DFT results

Calculations on Al₂Co [Fm-3m] with PET-OMat-S (machine-learned potential) yield a GH of 44.35 GPa, a Young's modulus (Voigt–Reuss–Hill average) of 118.2 GPa, an elastic modulus C11 of 175.2 GPa, an elastic modulus C12 of 88.23 GPa, an elastic modulus C44 of 44.96 GPa and an isotropic Poisson ratio (VRH) of 0.332.

With GGA-PBEsol, we obtain for Na2LiRhH6 [P-3m1] a GH of 14.10 GPa, a Young's modulus (Voigt–Reuss–Hill average) of 34.26 GPa, an elastic modulus C11 of 51.57 GPa, an elastic modulus C12 of 10.48 GPa and an elastic modulus C13 of -2.94 GPa.

With vdW-DF3-opt2, we obtain for barium zinc tungstate [Fm-3m] a GH of 60.45 GPa, a Young's modulus (Voigt–Reuss–Hill average) of 158.4 GPa, an elastic modulus C11 of 187.8 GPa, an elastic modulus C12 of 114.4 GPa and an elastic modulus C44 of 84.46 GPa.

With MACE-MPA-0 (machine-learned potential), we obtain for In₄Cu₃Co [P4/mmm] (remark: doubtful: it relaxed to a cell whose proportions differ from the given one's by over 8%) a GH of 10.80 GPa, a Young's modulus (Voigt–Reuss–Hill average) of 31.09 GPa, an elastic modulus C11 of 93.54 GPa, an elastic modulus C12 of 85.67 GPa, an elastic modulus C13 of 82.71 GPa and an elastic modulus C33 of 89.38 GPa.

With PET-OMat-S (machine-learned potential), we obtain for HgCdCu₄Cl₈ [Amm2] a GH of 6.42 GPa, a Young's modulus (Voigt–Reuss–Hill average) of 16.98 GPa, an isotropic Poisson ratio (VRH) of 0.323, a longitudinal wave velocity of the polycrystalline aggregate of 2.457 km/s, a polycrystalline shear wave velocity of 1.257 km/s and a ΘD (elastic) of 143.7 K.

With SevenNet-0 (machine-learned potential), we obtain for MgLiRbSe₂ [I-4m2] a GH of 9.69 GPa, a Young's modulus (Voigt–Reuss–Hill average) of 25.07 GPa, an elastic modulus C11 of 48.92 GPa, an elastic modulus C12 of 8.88 GPa, an elastic modulus C13 of 9.57 GPa and an elastic modulus C33 of 31.34 GPa.

With EAM (force field), we obtain for Cu₄Ni₃Co [R3m] a GH of 69.51 GPa, a Young's modulus (Voigt–Reuss–Hill average) of 179.1 GPa, an elastic modulus C11 of 261.5 GPa, an elastic modulus C12 of 96.31 GPa, an elastic modulus C13 of 71.40 GPa and an elastic modulus C33 of 270.1 GPa.

With PET-MAD-S 1.6 (machine-learned potential), we obtain for ZnSnGePAs [P1] a GH of 36.63 GPa, a Young's modulus (Voigt–Reuss–Hill average) of 91.58 GPa, an isotropic Poisson ratio (VRH) of 0.250, a longitudinal wave velocity of the polycrystalline aggregate of 4.474 km/s, a polycrystalline shear wave velocity of 2.583 km/s and a ΘD (elastic) of 305.0 K.

Calculations on Ni₃Co₃Fe [R3m] with SevenNet-0 (machine-learned potential) yield a GH of 61.90 GPa, a Young's modulus (Voigt–Reuss–Hill average) of 142.5 GPa, an elastic modulus C11 of 145.2 GPa, an elastic modulus C12 of -9.57 GPa, an elastic modulus C13 of 23.91 GPa and an elastic modulus C33 of 301.7 GPa.

Calculations on PtPdSi [F-43m] with PET-OMAD-S (machine-learned potential) yield a GH of 40.63 GPa, a Young's modulus (Voigt–Reuss–Hill average) of 114.0 GPa, an E − E(Pnma) of 35.45 meV per atom, an isotropic Poisson ratio (VRH) of 0.403, a longitudinal wave velocity of the polycrystalline aggregate of 4.553 km/s and a polycrystalline shear wave velocity of 1.833 km/s.

With PET-OMat-S (machine-learned potential), we obtain for CuRh₈ [I4/mmm] a GH of 116.4 GPa, a Young's modulus (Voigt–Reuss–Hill average) of 298.1 GPa, an elastic modulus C11 of 395.6 GPa, an elastic modulus C12 of 115.0 GPa, an elastic modulus C13 of 166.3 GPa and an elastic modulus C33 of 346.1 GPa.

Calculations on LiScPdGe [P-43m] with PET-OMat-S (machine-learned potential) yield a GH of 32.05 GPa, a Young's modulus (Voigt–Reuss–Hill average) of 85.25 GPa, a highest Γ-point phonon frequency of the simulation cell of 389.4 1/cm, an energy relative to the ordered F-43m structure of 199.3 meV per atom, an isotropic Poisson ratio (VRH) of 0.330 and a longitudinal wave velocity of the polycrystalline aggregate of 4.678 km/s.

Calculations on Ni₄GeSi₃ [P4mm] with GFN1-xTB (tight binding) yield a GH of 19.50 GPa, a Young's modulus (Voigt–Reuss–Hill average) of 54.47 GPa, an elastic modulus C11 of 108.9 GPa, an elastic modulus C12 of 44.24 GPa, an elastic modulus C13 of 85.66 GPa and an elastic modulus C33 of 254.9 GPa.

Calculations on Li₂BaO₂ [I4₁/amd] with MACE-MPA-0 (machine-learned potential) yield a GH of 26.23 GPa, a Young's modulus (Voigt–Reuss–Hill average) of 68.03 GPa, an elastic modulus C11 of 89.59 GPa, an elastic modulus C12 of 17.62 GPa, an elastic modulus C13 of 46.69 GPa and an elastic modulus C33 of 125.9 GPa.

Calculations on InCu₂Co₃ [C2/m] with SevenNet-0 (machine-learned potential) yield a GH of 44.20 GPa, a Young's modulus (Voigt–Reuss–Hill average) of 120.6 GPa, an isotropic Poisson ratio (VRH) of 0.364, a longitudinal wave velocity of the polycrystalline aggregate of 4.774 km/s, a polycrystalline shear wave velocity of 2.206 km/s and a ΘD (elastic) of 316.6 K.

With SevenNet-l3i5 (machine-learned potential), we obtain for Cu2ZnGeS2Te2 [C2] a GH of 18.88 GPa, a Young's modulus (Voigt–Reuss–Hill average) of 51.18 GPa, an isotropic Poisson ratio (VRH) of 0.356, a longitudinal wave velocity of the polycrystalline aggregate of 4.018 km/s, a polycrystalline shear wave velocity of 1.902 km/s and a ΘD (elastic) of 223.3 K.